Simulation summary

Q: What does r2SCAN+rVV10 give for Cu₂Se in C2/m, monoclinic?
A: The real permittivity ε′ at 633 nm is 8.6 and the ε2 at 633 nm is 16.

Task: estimate the r2SCAN result for Sr₂MgGa₄Sn₃ in P4̄m2, tetragonal.
Answer: real permittivity ε′ at 633 nm -3.7 and ε2 at 633 nm 24

Task: estimate the r2SCAN result for Mg2AgAu2 in P4/mbm.
Answer: real permittivity ε′ at 633 nm -23 and ε2 at 633 nm 11

Q: What does r2SCAN give for ThB12 in Fm-3m?
A: The real permittivity ε′ at 633 nm is 9.0 and the ε2 at 633 nm is 4.6.

Task: estimate the r2SCAN+rVV10 result for Sr₃Mg₂Bi₄ in C2/m, monoclinic.
Answer: real permittivity ε′ at 633 nm 8.0 and ε2 at 633 nm 7.3

Task: estimate the r2SCAN result for La₃Cu₄Ga₄ in Immm, orthorhombic.
Answer: real permittivity ε′ at 633 nm -3.9 and ε2 at 633 nm 9.7

Task: estimate the r2SCAN result for V₂Mo₂Al₃ in R3̄m, rhombohedral.
Answer: real permittivity ε′ at 633 nm 4.2 and ε2 at 633 nm 27

Q: What does r2SCAN give for Mg2In6Sn in P-1?
A: The real permittivity ε′ at 633 nm is -34 and the ε2 at 633 nm is 22.